Calculated properties

Si(100)-(2×1) with the dangling bond of each dimer atom saturated by H, loss peak (mostly the Si-H stretch of SiH bonded to three Si) in the infrared difference spectrum (after less before, reacting groups only, field normal to the surface, 20 cm-1 line width) of the step Si-H* + Si(nPr)Cl3 → Si-Si(nPr)Cl2* + HCl, cell area 1.2 nm²
functional: r2SCAN+rVV10
remark: the product may have lower forms
harmonic wavenumber: 2158 cm^-1

a-SiO₂ (4.1 OH/nm²), band of the bend of SiH bonded to Cl and two O (2 modes per cell) at the reacting site after the step O-SiHCl2* + H2O → O-SiHCl(OH)* + HCl (earlier: SiHCl3 binds at O-H and loses Cl as HCl), cell area 1.5 nm²
functional: rev-vdW-DF2
remark: such values missed their lab check in r2SCAN+rVV10; one small patch, and a learned potential made the glass; the product may have lower forms
mean harmonic wavenumber weighted by IR intensity: 802 cm^-1